First-principles data

1. TaNbPo4Te2 (Amm2, #38), spin-orbit: if heavy: Eliashberg theory (on r²SCAN's linear response, with PBEsol's spin-orbit correction) superconducting temperature by isotropic Eliashberg theory in r2SCAN, with any correction for spin-orbit coupling 1.1 K, superconducting temperature by anisotropic Eliashberg theory in r2SCAN, with any correction for spin-orbit coupling 1.2 K, electron-phonon coupling λ in r2SCAN, with any correction for spin-orbit coupling 0.53, logarithmic mean energy of the phonons that couple in r2SCAN, with any correction for spin-orbit coupling 9.7 meV, Sommerfeld coefficient γ in r2SCAN, with any correction for spin-orbit coupling 15.25 mJ/(mol K²), London penetration depth without defects in r2SCAN, with any correction for spin-orbit coupling 106 nm
2. BaCu2O4 (Cmmm): r²SCAN+U net magnetic moment 0.00 μB per atom